{"compound": "As1 Ga1 In1 N1", "space_group": "Pmn2_1, #31", "method": "r²SCAN", "volume [Å³/atom]": 19}